Computed values

## (112̄0)-oriented SnSi₂Ge₃ surface (P3m1, #156), H-terminated 8.1 Å slab
DFT-PBEsol results
film thickness t between the outermost non-hydrogen atom centers: 6.451 angstrom
minimum interatomic distance excluding H atoms: 2.391 angstrom

## zinc-blende SiGe (F-43m), (110) surface, 9.8 Å film, hydrogen-capped
DFT-PBEsol results
film thickness t between the outermost non-hydrogen atom centers: 7.802 angstrom
minimum interatomic distance excluding H atoms: 2.390 angstrom

## (0001)-oriented 4H-germanium surface, H-terminated 13.3 Å slab
DFT-PBE results
film thickness t between the outermost non-hydrogen atom centers: 10.70 angstrom
minimum interatomic distance excluding H atoms: 2.477 angstrom

## (101̄0)-oriented 2H-carborundum surface (P6₃mc, #186), H-terminated 13.4 Å slab
DFT-PBE results
film thickness t between the outermost non-hydrogen atom centers: 11.55 angstrom
minimum interatomic distance excluding H atoms: 1.881 angstrom

## GeSi3 (P3m1), (11-20) surface, 3.9 Å film, hydrogen-capped
DFT-PBE results
film thickness t between the outermost non-hydrogen atom centers: 1.939 angstrom
minimum interatomic distance excluding H atoms: 2.351 angstrom

## (311)-oriented α-elemental tin surface, H-terminated 12.0 Å slab
DFT-PBE results
film thickness t between the outermost non-hydrogen atom centers: 10.39 angstrom
minimum interatomic distance excluding H atoms: 2.844 angstrom

## (001)-oriented diamond cubic elemental silicon surface (Fd3̄m, #227), H-terminated 12.2 Å slab
DFT-PBEsol results
film thickness t between the outermost non-hydrogen atom centers: 10.80 angstrom
minimum interatomic distance excluding H atoms: 2.338 angstrom

## SnGe (Imm2), (010) surface, 19.7 Å film, hydrogen-capped
DFT-PBE results
film thickness t between the outermost non-hydrogen atom centers: 17.55 angstrom
minimum interatomic distance excluding H atoms: 2.482 angstrom

## (0001)-oriented ordered Si₀.₅Sn₀.₅ surface (P6̄m2, #187), H-terminated 14.1 Å slab
DFT-PBE results
film thickness t between the outermost non-hydrogen atom centers: 11.16 angstrom
minimum interatomic distance excluding H atoms: 2.383 angstrom

## (112̄0)-oriented ordered Sn₀.₂₅Si₀.₇₅ surface (R3m, #160), H-terminated 4.1 Å slab
DFT-PBE results
film thickness t between the outermost non-hydrogen atom centers: 2.142 angstrom
minimum interatomic distance excluding H atoms: 2.353 angstrom

## carbon (C) (R3̄, #148), (101̄1) facet, H-terminated 10.3 Å slab
DFT-PBEsol results
film thickness t between the outermost non-hydrogen atom centers: 9.369 angstrom
minimum interatomic distance excluding H atoms: 1.455 angstrom

## SnSi2 (Imm2), (010) surface, 18.4 Å film, hydrogen-capped
DFT-PBEsol results
film thickness t between the outermost non-hydrogen atom centers: 16.30 angstrom
minimum interatomic distance excluding H atoms: 2.346 angstrom